Task: estimate the HSE06 on r²SCAN geometries result for a Ga atom (neighbours O at 1.83, 1.83, 1.85 and 1.90 Å; nearest metal Ga at 2.98 Å; 3.55 Å from the defect) at interstitial H (charge 0; as H on metal; nearest metals Zn at 1.7 Å, Zn at 1.9 Å, Zn at 2.7 Å, In at 2.8 Å and Zn at 2.8 Å) in a-In–Ga–Zn–O with cation ratio In:Ga:Zn = 1:3:2 (remark: a learned potential made the glass; this method's Ga and In couplings were 30 to 70% too small in two measured radicals; the isotropic part lacks core polarization; this form is never the stable one in HSE06).
Answer: isotropic ⁶⁹Ga hyperfine interaction A_iso -13.9 MHz, principal ⁶⁹Ga hyperfine coupling constant of smallest magnitude -12.1 MHz, intermediate-magnitude principal component of the gallium-69 hyperfine interaction -14.4 MHz and principal ⁶⁹Ga hyperfine coupling constant of largest magnitude -15.2 MHz

Q: What does rev-vdW-DF2//r²SCAN+rVV10 give for the reaction ZrCl2* + F* + HCl(g) → ZrCl3* + HF(g) at a top Zr atom (originally bonded to 6 F) on (100) crystal plane of beta-phase ZrF4, as a surface (surface area of 1.54 nm² per cell) (remark: not checked against measurements; a state may be metastable)?
A: The ΔE of ligand uptake is 0.59 eV.

Task: estimate the r²SCAN+rVV10 result for one CH4 molecule in a-SiC:H (42 at.% H, Si40C44H60) (guest stationary in the most stable position of one cell, its centre 2.69 Å from the nearest atom of the empty glass, nearest guest–host pair H–H at 2.19 Å) (remark: the glass is a bond-switching model).
Answer: 7th highest harmonic normal-mode frequency of the gas species with the glass network fixed 1310 cm^-1, 8th highest harmonic normal-mode frequency of the gas species with the glass network fixed 1310 cm^-1, 9th highest harmonic normal-mode frequency of the gas species with the glass network fixed 1300 cm^-1, 10th highest harmonic normal-mode frequency of the gas species with the glass network fixed 220 cm^-1, 11th highest harmonic normal-mode frequency of the gas species with the glass network fixed 150 cm^-1 and 12th highest harmonic normal-mode frequency of the gas species with the glass network fixed 130 cm^-1

Q: What does transition-state theory on ωB97M-V//r²SCAN+rVV10 give for the reaction C-H* + RuO4 → C-(RuO4·H)* at a full inhibitor layer of (dimethylamino)trimethylsilane (bound by SiMe3(NMe2) + H* → SiC3H9* + C2H7N; 0.7 per nm²) on methylated amorphous SiO2 as a model for SiOCH, with 2.8 Si–CH3 nm⁻² and 1.4 OH nm⁻² (1.45 nm² supercell, gas pressure 10 Pa) (remark: not checked against measurements; its electronic state is in doubt; one patch of a glass that a learned potential made; the product can fall back, so it assumes a further step that takes 1 s; the slab may have a lower form; with estimated vibrations)?
A: The log10 of the net rate per site in s⁻¹ at 150 °C, ignoring competing reactions is -8.7, the log10 of the net rate per site in s⁻¹ at 250 °C, ignoring competing reactions is -6.9 and the log10 of the net rate per site in s⁻¹ at 350 °C, ignoring competing reactions is -5.7.

Task: estimate the RPBE//rev-vdW-DF2 result for the reaction RhCp(CO)* → Rh(CO)* + (Cp)* on Al/Rh-terminated RhAl(110).
Answer: activation energy (E_a) relative to the adsorbed reactant state 1.07 eV

Task: estimate the r²SCAN+rVV10 result for a Ga atom (bonded to H and 3 Cl) of intact adsorbed GaCl3 on H–Si(100)(2×1) with one Si–H bond per dimer atom (areal coverage of 0.85 per square nanometer) (remark: at best metastable, as a reacted form is lower).
Answer: gallium–hydrogen bond length 1.81 Å, shortest Ga–Cl bond 2.12 Å, d_max(Ga–Cl) 2.14 Å and vertical offset Δz from the highest non-H atom of the pre-adsorption surface 2.6 Å

Q: What does optB88-vdW//rev-vdW-DF2 give for the elementary step CH3C(CH)NC* + O* → CH3C(C)NC* + OH* on Ni(111) (remark: not checked against measurements)?
A: The reaction energy at infinite separation of the adsorbed species is -0.06 eV.

Q: What does DFT (r2SCAN) give for a Zn atom (bonded to 4 O; 3.92 Å from the defect) at an O vacancy (charge 0; the missing O was bonded to 1 In, 2 Ga and 1 Zn; nearest metals Ga at 1.5 Å, Zn at 1.7 Å, Ga at 2.4 Å, In at 2.5 Å and In at 3.5 Å) in amorphous InGaZnO4 cooled from the melt at 270 K/ps (remark: not checked against measurements; a learned potential made the glass; with the core hole its sign may differ)?
A: The initial-state Zn 1s core-level shift (CLS) from the mean Zn binding energy in the defect-free film is 0.09 eV and the initial-state Zn 1s core-level shift (CLS) from the same atom's binding energy in the pristine structure is 0.05 eV.

Task: estimate the ωB97X-D3(BJ) result for gaseous SnMe2(tBu)⁺ (singlet, cation of: (tert-butyl)dimethyltin).
Answer: shortest Sn–C bond length (central atom to ligand) 2.103 Å, largest Sn–C separation between centre and ligand 2.135 Å, narrowest C–Sn–C angle 117 degrees and maximum bond angle θ(C-Sn-C) 122 degrees

Q: What does RPBE ΔSCF on r²SCAN+rVV10 geometries give for a Si atom (bonded to 4 Cl) of intact adsorbed SiCl4 on 0.25 ML O(hcp)/Ru(0001)-(2×2) (areal coverage of 0.99 per square nanometer) (remark: not checked against measurements; at best metastable, as a reacted form is lower)?
A: The Si 2p3/2 binding energy shift relative to Si bonded to 4 Cl in gas-phase SiCl4, with the work function of the adsorbate-free surface added is -1.75 eV.

Q: What does DFT (PBEsol) give for Mg substituting for Ru at the Σ3 (112)[1-10] symmetric tilt grain boundary in CsCl-type RuAl (one solute atom per 0.87 nm²) (remark: not checked against measurements)?
A: The solute-induced change in the work of separation per solute atom in the Rice-Wang model, lowest-energy site on either fracture surface (negative = embrittling) is -2.18 eV.

Q: What does ωB97M-V without VV10//ωB97X-D3(BJ) give for gaseous TiO(OH)2 (name: dihydroxooxotitanium)?
A: The dipole moment μ is 0.74 D.